Computed values

- YScNi2Zn (space group Imm2): DFT (r2SCAN) maximum ρλ over the transport axes 25.8 ×10⁻¹⁶ Ω m²
- CaAg3Sn3 (space group R-3): DFT (r2SCAN) maximum ρλ over the transport axes 52.7 ×10⁻¹⁶ Ω m²